{"compound": "gaseous Ru(OMe)2", "system": "name: dimethoxoruthenium", "method": "ωB97M-V//ωB97X-D3(BJ)", "remark": "the singlet is spin-contaminated, so the true gap may differ much", "electronic energy of the singlet relative to the quintet [eV]": 0.29}
{"compound": "gaseous RuMe⁺", "system": "quintet, cation of: methylruthenium", "method": "B2GP-PLYP-D3(BJ)//ωB97X-D3(BJ)", "remark": "the singlet is spin-contaminated, so the true gap may differ much; a ground state's spin is unsure", "electronic energy of the singlet relative to the quintet [eV]": 0.77}